DFT results

Mn2FeB2 (Cmmm) | r2SCAN meta-GGA | shear modulus 167 GPa | Young's modulus 407 GPa